Simulation summary

lanthanum titanium trioxide [R-3c], P = 2 GPa
functional: LDA
density of states within about 0.2 eV of the Fermi level: 0.414 states/eV per atom